With PBEsol on r²SCAN geometries, we obtain for La solute in Mo (#229) (remark: the same calculation in r2SCAN missed its lab check on differences between solutes) an equilibrium vacancy-mechanism diffusion activation energy Q, measured from its lowest-energy site of 3.91 eV.